First-principles data

Compound & Space group & Theory & Theoretical band gap Eg [eV] \\
\hline
ZnTh2TiP2N8 & C2 & HSE06 & 2.7 \\
full-Heusler MnCo2As & - & r2SCAN & 0.0 \\
LuOCl & R-3m & HSE06 & 6.1 \\
Sr3MoO6 & P-1 & r2SCAN & 2.4 \\